| Crystal | Space group | Functional | PBEsol-1/2 lowest direct band gap minus fundamental band gap [eV] |
|---|---|---|---|
| Ca₅Ga₆O₁₄ | Cmc2₁, No. 36 | PBEsol-1/2 | 0.00 |
| CdZn3Se4 | P-43m | PBEsol-1/2 | 0.00 |